Computed values

TaN (P-6m2), interstitial Ar, most stable site, Ar takes a site of N and pushes that atom out, Ar next to 6 Ta and 4 N, host N displaced off the lattice sites, Ar taken from Ar gas by PBEsol on rescaled r²SCAN geometries (remark: not checked against measurements; the small cell strains the interstitial, raising its energy; a lower, broken-up form of the interstitial isn't counted) → solution energy (without zero-point energy) 16.47 eV, solution energy (with zero-point energy from r2SCAN) 16.54 eV
subsurface interstitial N in the ferromagnetic Ni(111) slab, the most weakly bound atom of an adsorbed layer of 4.2 N atoms/nm² (2 per cell), with the others left on the surface, most stable site up to 2.15 Å deep by rev-vdW-DF2 → vibrational frequency of N in the fixed host (lowest of three modes) 539 cm⁻¹, vibrational frequency of N in the fixed host (middle of three modes) 557 cm⁻¹, vibrational frequency of N in the fixed host (highest of three modes) 575 cm⁻¹
a-In–Ga–Zn–O with cation ratio In:Ga:Zn = 1:4:1, Ga atom (bonded to 4 O; 3.57 Å from the defect) at an O vacancy (charge 0; the missing O was bonded to 3 Ga; nearest metals Ga at 1.5 Å, Ga at 1.6 Å, Ga at 2.6 Å, Ga at 3.5 Å and Zn at 3.5 Å) by LAK on r²SCAN geometries (remark: such values missed their lab check; a learned potential made the glass; the sign means little, as η is near 1) → quadrupole coupling C_Q of ⁷¹Ga -13.2 MHz
ferroelectric lithium tantalate, B interstitial (B_i) by HSE (remark: a lower state may be missing; the host's gap is unsure; this method missed its lab check) → transition level below conduction band (+1/-1) 0.34 eV
wurtzite aluminum nitride (P6_3mc, #186), Ru at the Al position (Ru_Al), charge -2, spin 3/2, about C3v symmetry, nucleus: N with 4 Al at 1.88 to 1.90 Å, 3.35 Å from the atom with the most spin by r²SCAN on HSE06 geometries → quadrupole coupling eQVzz/h of ¹⁴N -0.09 MHz, net spin on the atom (in its Voronoi cell) 0.015 electrons
Al(CH3)2Cl* dissociation to Al(CH3)2* and Cl* on the Al/Rh-terminated RhAl(110) surface at a preadsorbed CH3 coverage of 7.9 nm⁻², 1.01 nm² cell by rev-vdW-DF2 (remark: the saddle has no imaginary mode on a rigid slab; the layer rearranges into a higher form than its reference, and a lower one may exist) → Al-Cl distance in the transition state (breaking bond) 2.84 Å, net Bader charge on the adsorbate in the transition state -0.15 e, zero-point correction to the forward barrier 0.02 eV
ion-pair production in the gas phase (e + CHF2CF2CHF2 → CHF2CF2CHF⁺ + F⁻ + e), parent molecule: 1,1,2,2,3,3-hexafluoropropane by CCSD(T)//ωB97X-D3(BJ) (remark: not checked against measurements) → thermochemical threshold energy at 0 K 10.92 eV
the reaction Al(CH3CH(CH2)CH3)3F* + RuF4* → Al(CH3CH(CH2)CH3)2F* + Ru(CH3CH(CH2)CH3)F4* on Al/Ru-terminated RuAl(110) by harmonic transition-state theory on optB88-vdW//rev-vdW-DF2 (remark: the same calculation in rev-vdW-DF2 missed its lab check on barriers; the barrier may be too low, as DFT didn't follow the whole path) → log10 of the forward rate constant in s⁻¹ (200 °C, per site at unit coverages) 3.2, log10 of the forward rate constant in s⁻¹ (300 °C, per site at unit coverages) 5.0, log10 of the forward rate constant in s⁻¹ (400 °C, per site at unit coverages) 6.3, log10 of the backward rate constant in s⁻¹ (300 °C, per site at unit coverages) 0.7
h-boron nitride (P6_3/mmc, #194), C–C defect pair (C_N–C_N), at the measured lattice, charge -1, spin 1/2, about C2v symmetry, nucleus: B with 3 N at 1.43 to 1.46 Å, 2.91 Å from the atom with the most spin, mean of 2 alike by r²SCAN on HSE06 geometries (remark: in a test radical the isotropic part was over 25% off the all-electron value) → isotropic ¹¹B hyperfine coupling a -1.90 MHz, axial ¹¹B hyperfine coupling b (A∥ = a + 2b) 0.40 MHz
hydroxylated monoclinic HfO2 (-111) facet with 2.3 terminal OH and 2.3 μ-OH groups per nm², surface O atom (bonded to H and Hf, and to In of the adsorbate; 0.1 Å above the adsorbate-free surface's top heavy atom) beside the adsorbed product of the step O-H* + InMe3 → O-InMe2* + CH4, coverage 0.76 per nm² by HSE06 ΔSCF on r²SCAN+rVV10 geometries (remark: its lab check passed, but had no case like this; the product may have lower forms) → core-level O 1s binding energy (from the vacuum level of the adsorbate-free surface, calibrated to one measured line) 536.58 eV, core-level O 1s binding-energy shift (relative to the substrate's own line) 1.39 eV
Ni(tmeda)Cl2(ads) + AlI3(ads) → Ni(tmeda)Cl(ads) + AlClI3(ads) on Ni2Al3(10-11) with Al termination, tmeda: tetramethylethylenediamine by optB88-vdW//rev-vdW-DF2 (remark: this method puts whole depositions too far uphill; an adsorbate has partly split) → reaction energy (each species adsorbed separately) -0.06 eV
hydroxylated α-Al2O3(0001), with 15.3 bridging OH per nm², band of the antisymmetric Al-C stretch of CH3 bonded to Al (the lower in wavenumber of 2 such; 2 modes per cell) at the reacting site after the step O-SiMe3* + Al2Me6 → O-Al2Me5* + SiMe4 (earlier: SiMe3(NMe2) binds at O-H and loses NMe2 as HNMe2), 1.4 nm² cell by GGA-PBEsol (remark: such values missed their lab check in r2SCAN+rVV10; the product may have lower forms; less sure, as it couples to atoms that were held) → harmonic wavenumber (intensity-weighted mean) 575 cm-1
oxygen interstitial defect in amorphous In-Ga-Zn oxide of metal composition In:Ga:Zn = 2:1:2, at a site where it rests at charge 0 as a peroxide ion, with O bonded to Ga at 2.12 Å, In at 2.23 Å, and O bonded to Ga at 1.94 Å, Zn at 1.97 Å, Fermi level at the conduction band minimum, against ½O2 by r²SCAN (remark: a learned potential made the glass; not checked against measurements, and a related check on crystals missed; one site in one model) → formation energy (charge -2) -0.74 eV
FeF3(01-12) at its fivefold site, reaction Fe(acac)2* + F* + Hacac(g) → Fe(acac)3* + HF(g) at a top Fe atom (originally bonded to 5 F), 1.33 nm² cell by RPBE//r²SCAN+rVV10 (remark: not checked against measurements; a state may be metastable; crowded by its periodic images) → reaction energy of the ligand's uptake 2.85 eV
Si–O bond hydrolysis of Si(OH)3-OH in water, 6 further explicit waters, in pure water, associative path by ωB97M-V/SMD//B3LYP-D4 (remark: this method missed its lab check) → gas-phase electronic part of the Gibbs energy barrier at 25 °C 0.8 kJ/mol, continuum solvation part of the Gibbs energy barrier at 25 °C 16.7 kJ/mol, zero-point part of the Gibbs energy barrier at 25 °C 8.6 kJ/mol, thermal enthalpy part of the Gibbs energy barrier at 25 °C -6.8 kJ/mol, entropic (-TΔS) part of the Gibbs energy barrier at 25 °C 60.1 kJ/mol
wurtzite AlN with Mg on 8.33% of the cation sites and Ti on 8.33% of the cation sites, (0001) film at +2% biaxial strain, one quasi-random Al40Mg4Ti4N48 cell, uniform polarization reversal through the layered hexagonal structure by LDA (remark: not checked against measurements) → switching barrier 148.1 meV per formula unit, energy of the reversed state relative to the start, with the dopants left in place 5.1 meV per formula unit, spontaneous polarization (half the charge switched along c) 117.8 μC/cm²
MgZnSe2 (P-4m2, #115), Ir at the Mg position (Ir_Mg), an ordered alloy, in the growth that favours it most, with chemical potentials relative to the elements of 0 eV for Ir and -2.33 eV for Mg by r²SCAN+rVV10 with HSE06 band edges (remark: an unsure finite-size correction; not checked against measurements) → formation energy with Fermi level at valence band top (charge +3) 1.01 eV, formation energy with Fermi level at valence band top (charge -3) 11.58 eV
oxygen vacancy with 2 incorporated hydrogen atoms near the interface of amorphous HfO2 on amorphous SiO2, 1.2 Å into the amorphous HfO2 from interface 1 by HSE (remark: one site in one model; shallow levels aren't counted; the passivant doesn't stay bonded at the defect) → stable charge with the Fermi level at the VBM of amorphous HfO2 4 e, stable charge with the Fermi level at the CBM of amorphous HfO2 0.00 e
vacancy on the Ga site near the interface of HfO2 and GaAs (110), 5.0 Å into the GaAs from interface 2, the lower (110) face of GaAs against HfO2, at a site bonded to 4 As by HSE (remark: one site in one model; one charge is only metastable; the defect moves or rebonds away from this site; this method missed its lab check) → transition level above valence band of amorphous HfO2 (+2/+1) 2.75 eV, transition level below conduction band of amorphous HfO2 (+2/+1) 2.80 eV
ordered inverse spinel zinc orthostannate (P4_122, #91), Si interstitial (Si_i), in the growth that favours it most, with chemical potentials relative to the elements of -3.68 eV for Si by r²SCAN with HSE06 band edges (remark: a lower state may be missing; the guest may have taken a host atom's site; an unsure finite-size correction; not checked against measurements) → formation energy with Fermi level at valence band top (charge +4) -6.62 eV, formation energy with Fermi level in mid gap -0.08 eV
interstitial H in amorphous Sn-Zn-O with an Sn/Zn atomic ratio of 1/1, 155-atom sample no. 2 by HSE (remark: a learned potential made the glass; not checked against measurements; the RPA puts such levels lower in energy; corrected for the glass's own relaxation) → transition level below conduction band (+1/-1, between each charge's most stable site, counting only the hydride at -1) -0.94 eV
initially clean Mo(110) surface with Br at a coverage of 7.2 × 10¹⁴ cm⁻², recoil ejection of MoBr from the surface, kick along the outward normal to the group MoBr as a whole with ligands that it shared with its neighbours, which has 10 Mo-Mo, 1 Mo-Br and 2 Br-Mo bonds to the surface and whose Mo lies 2.07 Å below the highest atom, 0.84 nm² cell at 0 K, one trajectory after a recoil of 11.04 eV by r²SCAN molecular dynamics → force pulling the MoBr back (at 164.98 fs) 1.37 eV/Å, force pulling the MoBr back (at 207.86 fs) 0.88 eV/Å, force pulling the MoBr back (at 269.58 fs) 0.65 eV/Å, force pulling the MoBr back (at 364.18 fs) 0.56 eV/Å
gaseous Cu(nacnac)(OH2), name: aqua(N,N'-dimethyl-2,4-pentanediiminato)copper by binary-encounter-Bethe (BEB) theory on G0W0 levels//ωB97X-D3(BJ) (remark: not checked against measurements) → electron-impact ionization rate coefficient (Maxwellian electrons, kT = 2 eV) 2.2e-15 m³/s, electron-impact ionization rate coefficient (Maxwellian electrons, kT = 3 eV) 1.1e-14 m³/s, electron-impact ionization rate coefficient (Maxwellian electrons, kT = 5 eV) 5.4e-14 m³/s, electron-impact ionization rate coefficient (Maxwellian electrons, kT = 10 eV) 2.4e-13 m³/s
reaction of Sn(OH)3–OSn(OH)3 (model compound for SnO2) with HF and the H3O⁺ ion that cleaves the Sn–O linkage in water, 3 further explicit waters, etchant at 1 mol/L, its parts already together, a path on which the metal first binds the new group by ωB97M-V/SMD//B3LYP-D4 (remark: this method missed its lab check; includes the metal's uptake of water; the metal may hold too few waters; forms with a further bridge, which can be much lower, were left out) → electronic energy of the reactant complex relative to the separated reactants -204.8 kJ/mol, electronic energy of the first transition state relative to the separated reactants (Sn-F forms and 2 H transfers) -163.6 kJ/mol